Computed values

Compound  Space group  System  Functional  Remark  Computed VBM–CBM gap [eV]
potassium palladium mercury chloride K₂PdHg₂Cl₈  C2/m  biaxially strained by +3% in the (100) plane, cell otherwise fixed  LDA  doubtful: it relaxed to a cell whose proportions differ from the given one's by over 8%  1.5
Sr₂CuP₂O₈  C2/m  -  HSE06  -  3.1